First-principles data

r2SCAN meta-GGA gives the Mg₇InSn₂ (1 0 0) surface (I4/mmm) (4.8 Å thin film) a mean nearest-neighbor separation of 2.925 Å, a slab thickness between the outermost nuclei of 4.348 Å and a min. internuclear distance of 2.894 Å.

GGA-PBEsol gives the NdSF (0 0 1) surface (P4/nmm) (20.4 Å thin film) a mean nearest-neighbor separation of 2.616 Å, a slab thickness between the outermost nuclei of 18.53 Å and a min. internuclear distance of 2.493 Å.